Calculated properties

## pristine (100) surface of TiN, reaction MoF6 → MoF6* (between the inhibitors) at a full inhibitor layer of aniline (bound by aniline → C6H6N* + ½ H2; 4.5 per nm²), less one molecule per cell,, 1.78 nm² periodic slab, gas held at 10 Pa
transition-state theory on r2SCAN+rVV10 results
remark: not checked against measurements; from a constrained structure, not a true saddle; the adsorbed precursor is ionized, so this holds only at about one per cell; the top may be a constrained point on the way into the layer; with estimated vibrations
log10 of the prefactor of the reaction from the adsorbed state in s⁻¹ at 400 °C: 12.2
lg(k/s⁻¹) for the reaction starting from the adsorbed state, 400 °C: 11.6

## pristine Cu(111), reaction Hf(OtBu)4 → Hf(OtBu)3* + OtBu* (Hf(OtBu)4 = tetrakis(tert-butoxo)hafnium) at a full inhibitor layer of butylphosphonic acid (bound by BuPO3H2 → PC4H10O3* + ½ H2; 5.4 per nm²), less one molecule per cell,, 1.48 nm² periodic slab, gas held at 10 Pa
transition-state theory on r2SCAN+rVV10 results
remark: not checked against measurements; a surface atom is drawn up, over an unknown barrier; from a constrained structure, not a true saddle; the inhibitors move aside, over an unknown barrier; the reference layer relaxed to a lower form; with estimated vibrations
log10 of the prefactor of the reaction from the adsorbed state in s⁻¹ at 250 °C: 12.7
lg(k/s⁻¹) for the reaction starting from the adsorbed state, 250 °C: -23.6